N2H4* → 2 NH2* step on Mo(321) bearing an adlayer of 3.6 N(CH3)2/nm², slab area 1.11 × 10⁻¹⁴ cm² per cell | harmonic transition-state theory on RPBE//rev-vdW-DF2 (remark: any barrier to entering the layer is left out) | log10 of the reactive uptake coefficient at 300 °C, excluding site blocking by the layer -7.8